When Sr4Rh2Au2CN [I4/mmm, no. 139] is calculated with PBEsol, the DOS near EF (about ±0.2 eV) is 0.307 states/eV per atom, the polycrystalline shear modulus in the Voigt-Reuss-Hill approximation is 36.58 GPa, the VRH-averaged elastic modulus E is 94.07 GPa, the elastic constant C11 is 95.75 GPa, the elastic constant C12 is 48.94 GPa and the elastic constant C13 is 31.57 GPa.